Simulation summary

* H-terminated Si(111) with one H per top-layer Si atom, etch step (*Si)SiCl3 + HF(g) → *SiH + SiCl3F(g) (HF breaking the last Si-Si back bond), 1.15 nm² cell: rev-vdW-DF2//r2SCAN+rVV10 (remark: r2SCAN+rVV10 missed its lab check on barriers) activation barrier (from the adsorbed state) 1.78 eV, transition-state energy (relative to the separated reactants) 1.59 eV, reverse barrier (from the adsorbed products) 2.61 eV
* SiOCH, modeled as methylated amorphous SiO$_{2}$ with 2.8 Si-CH$_{3}$ and 1.4 OH per nm², reaction O-H* + SiMe2(nOct)(NMe2) → O-SiMe2(nOct)* + HNMe2 (SiMe2(nOct)(NMe2) = (dimethylamino)dimethyl(octyl)silane), 2.90 nm² cell: r2SCAN+rVV10 (remark: this method missed its lab check on barriers; one patch of a glass that a learned potential made; the slab may have a lower form) activation barrier (from the adsorbed state) 0.64 eV, transition-state energy (relative to the separated reactants) -0.48 eV